{"compound": "CuNiS2", "space_group": "Cmc21, No. 36", "method": "r2SCAN meta-GGA", "states at the Fermi level [per eV per atom]": 0.14}
{"compound": "AuFe2Y5", "space_group": "I4/mcm, No. 140", "method": "r2SCAN meta-GGA", "states at the Fermi level [per eV per atom]": 0.76}
{"compound": "Ba4Cd3Tl", "space_group": "I4/mmm", "method": "r2SCAN meta-GGA", "states at the Fermi level [per eV per atom]": 0.74}
{"compound": "AsLaNi2Sn", "space_group": "P4/nmm, No. 129", "method": "r2SCAN meta-GGA", "states at the Fermi level [per eV per atom]": 0.69}
{"compound": "SrCa2LaPd", "space_group": "P4/mmm", "method": "r2SCAN meta-GGA", "states at the Fermi level [per eV per atom]": 0.57}
{"compound": "AsHf2N", "space_group": "P63/mmc, No. 194", "method": "r2SCAN meta-GGA", "states at the Fermi level [per eV per atom]": 0.14}
{"compound": "Pt4Sc3Y2", "space_group": "P21/c, No. 14", "method": "r2SCAN meta-GGA", "states at the Fermi level [per eV per atom]": 0.67}
{"compound": "CrPd9Zr2", "space_group": "P4/mmm, No. 123", "method": "r2SCAN meta-GGA", "states at the Fermi level [per eV per atom]": 0.38}
{"compound": "Ba4Bi7In6", "space_group": "Im-3m, No. 229", "method": "r²SCAN+rVV10", "states at the Fermi level [per eV per atom]": 0.28}
{"compound": "La6Mg2CoN", "space_group": "I4/m", "method": "r2SCAN meta-GGA", "states at the Fermi level [per eV per atom]": 1.08}
{"compound": "Ce4As3", "space_group": "I-43d", "method": "r²SCAN+rVV10", "states at the Fermi level [per eV per atom]": 0.50}
{"compound": "CFe2Ge2Sr2", "space_group": "C2/m, No. 12", "method": "r2SCAN meta-GGA", "states at the Fermi level [per eV per atom]": 0.50}
{"compound": "HfNb3Ta", "space_group": "Cmcm, No. 63", "method": "r2SCAN meta-GGA", "states at the Fermi level [per eV per atom]": 1.45}
{"compound": "Dy4Ga21Ni10", "space_group": "C2/m, No. 12", "method": "r2SCAN meta-GGA", "states at the Fermi level [per eV per atom]": 0.28}
{"compound": "IrLi2PdSc2Sn2", "space_group": "P-4m2, No. 115", "method": "r2SCAN meta-GGA", "states at the Fermi level [per eV per atom]": 0.42}
{"compound": "AgMg2Sc", "space_group": "F-43m, No. 216", "method": "r2SCAN meta-GGA", "states at the Fermi level [per eV per atom]": 0.52}
{"compound": "ScSn2Zn", "space_group": "P4/mmm, No. 123", "method": "r2SCAN meta-GGA", "states at the Fermi level [per eV per atom]": 0.43}
{"compound": "Ge2LaMn3", "space_group": "P63/mmc, No. 194", "method": "r2SCAN meta-GGA", "states at the Fermi level [per eV per atom]": 0.63}
{"compound": "AlCo2Sc3", "space_group": "P4/mmm, No. 123", "method": "r2SCAN meta-GGA", "states at the Fermi level [per eV per atom]": 0.37}
{"compound": "HfMo2Mn9", "space_group": "Cm", "method": "r2SCAN meta-GGA", "states at the Fermi level [per eV per atom]": 0.70}
{"compound": "Sr3YCo2O8", "space_group": "Pm", "method": "r²SCAN+U", "states at the Fermi level [per eV per atom]": 0.056}
{"compound": "CaRuSb", "space_group": "P4/nmm, No. 129", "method": "r2SCAN meta-GGA", "states at the Fermi level [per eV per atom]": 0.64}
{"compound": "La3Pt7Si4", "space_group": "C2/m, No. 12", "method": "r2SCAN meta-GGA", "states at the Fermi level [per eV per atom]": 0.32}
{"compound": "ClH3Pu2", "space_group": "P-3m1, No. 164", "method": "r2SCAN meta-GGA", "states at the Fermi level [per eV per atom]": 0.57}